Computed values

1. perovskite polymorph of BaZrO3, epitaxial (111) film, +2% in-plane biaxial strain, R-3c symmetry, axes apc ≤ bpc ≤ cpc: DFT-LDA (remark: the same calculation in r2SCAN+rVV10 missed its lab check; r2SCAN+rVV10 missed a lab check of how strain shifts anatase's soft mode) ratio of the soft-mode dielectric strength to the ionic permittivity along b 0.37, soft-mode fraction of the ionic dielectric constant along c 0.37
2. perovskite BaTiO3:Y,F (1 Y_Ti + 1 F_O per 8 f.u.), stress-free P1 cell, most stable ordering found, pseudocubic frame with a ≤ b ≤ c: DFT-LDA (remark: the same calculation in r2SCAN+rVV10 missed its lab check; the cell is polar, so this may be a frozen ferroelectric's response) ratio of the soft-mode dielectric strength to the ionic permittivity along b 0.24, soft-mode fraction of the ionic dielectric constant along c 0.16